Computed values

Q: What does DD-RSH-CAM give for a substitutional manganese impurity at the zinc site (Mn$_{Zn}$) in Zn$_{4}$SeS$_{3}$ (P$\bar{4}$3m, No. 215) (atomically ordered alloy)?
A: The d$_{min}$(Mn–S), q = 0 is 2.42 Å and the displacement of Mn from the lattice site in charge state 0 is 0.03 Å.